Calculated properties

N on O's site near the interface of amorphous SiO2 on amorphous InGaZnO4 (model 2), in the amorphous InGaZnO4, 3.5 Å away from interface 1 by DFT-r2SCAN (remark: one site in one model; the glass itself may hold the carrier; includes a wider rearrangement of the stack; an unsure charge correction; the same calculation in HSE06 missed its lab check) → transition level above valence band of amorphous InGaZnO4 (+5/-1) 1.22 eV